With r²SCAN+rVV10, we obtain for FeCaSbBr7 (space group P-1) a calculated E_gap of 0.82 eV. With hybrid DFT (HSE06), we obtain for TaScO4 (space group F-43m) a cell volume per atom of 28.3 Å³/atom.